{"compound": "CoAl (cobalt aluminide)", "space_group": "C2/m", "system": "(001) surface plane, slab thickness = 15.5 Å", "method": "PET-OMat-S (machine-learned potential)", "surface energy [J m⁻²]": 1.86}
{"compound": "AlN", "space_group": "Fm-3m", "method": "DFT-r2SCAN", "calculated width of the largest electronic gap close to EF [eV]": 5.522, "calculated ε(lowest unoccupied) − ε(highest occupied) [eV]": 5.522, "experimental value": "AlN (P63mc): band gap = 6.1 eV"}